DFT results

Mg5 Rh3 Sb1 (Fmm2) | DFT (r2SCAN) | magnetic moment per atom 0.00 μB/atom
C1 Fe1 Ga1 Mn2 (P4/mmm) | DFT (PBE) | magnetic moment per atom 0.70 μB/atom
YTiTaO6 (P-31c) | hybrid DFT (HSE06) | magnetic moment per atom 0.00 μB/atom
CaCu2Ga (R-3m) | DFT (PBEsol) | magnetic moment per atom 0.00 μB/atom
F6 Li1 Ni1 V1 (P4$_2$nm) | DFT (PBE) | magnetic moment per atom 0.00 μB/atom
Li6 Os1 Sm1 (P4/nmm) | DFT (r2SCAN) (remark: 4f moments left out) | magnetic moment per atom 0.00 μB/atom
CaSO4 (P6422) | DFT (PBE) | magnetic moment per atom 0.00 μB/atom
Bi4 La3 Pt3 (I$\bar{4}$3d) | DFT (r2SCAN) | magnetic moment per atom 0.00 μB/atom
B1 Ca1 N1 Ni1 (P4/nmm) | DFT (r2SCAN) | magnetic moment per atom 0.00 μB/atom
Bi4 Cd1 In2 K2 (Cmce) | r²SCAN+rVV10 | magnetic moment per atom 0.00 μB/atom
B1 H6 K3 (P3m1) | DFT (PBE) | magnetic moment per atom 0.00 μB/atom
Te4 Ti2 Y1 (C2/m) | DFT (r2SCAN) | magnetic moment per atom 0.00 μB/atom
Al2 Ba3 Si3 (P$\bar{6}$2m) | DFT (r2SCAN) | magnetic moment per atom 0.00 μB/atom
Al1 Ni1 Ti1 (P6$_3$/mmc) | DFT (r2SCAN) (remark: the magnetic order is undecided) | magnetic moment per atom 0.00 μB/atom
Al3 Na1 P2 Se2 (P$\bar{4}$m2) | r²SCAN+rVV10 | magnetic moment per atom 0.00 μB/atom
Yb2O3 (P-3m1) | r²SCAN+D4 | magnetic moment per atom 0.00 μB/atom
K3 N3 W1 (Cmcm) | DFT (r2SCAN) | magnetic moment per atom 0.00 μB/atom
B1 La1 Os1 (P4/nmm) | DFT (PBE) | magnetic moment per atom 0.00 μB/atom
KAgSe (P4/nmm) | DFT (PBEsol) | magnetic moment per atom 0.00 μB/atom
La2Ru2Be3 (P-3m1) | r²SCAN+rVV10 | magnetic moment per atom 0.00 μB/atom
Mo2 O6 Ta1 (P4$_2$nm) | r²SCAN+U | magnetic moment per atom 0.00 μB/atom
NaTl4O2Br (C2/c) | r²SCAN+rVV10 | magnetic moment per atom 0.00 μB/atom
H4 Ni7 Rh4 (I4/mmm) | DFT (r2SCAN) (remark: the magnetic order is undecided) | magnetic moment per atom 0.24 μB/atom
B8 I6 S3 Se12 (P2$_1$/m) | r²SCAN+rVV10 | magnetic moment per atom 0.00 μB/atom